DFT results

According to PBEsol on HSE06 geometries, Mg on Ga's site next to Zn on Ga's site in zinc-blende GaP (F-43m) (charge -1, spin 1/2, about Cs symmetry, nucleus: P with 3 Ga at 2.34 to 2.36 Å and 1 Zn at 2.40 Å, 3.68 Å from the atom with the most spin) (remark: probably depends on the cell's size; the isotropic part lacks core polarization; in a test radical the isotropic part was over 25% off the all-electron value) has a ³¹P isotropic hyperfine interaction a_iso of 63.0 MHz and a ³¹P dipolar HFC A_dip (A∥ = A_iso + 2A_dip) of 38.1 MHz.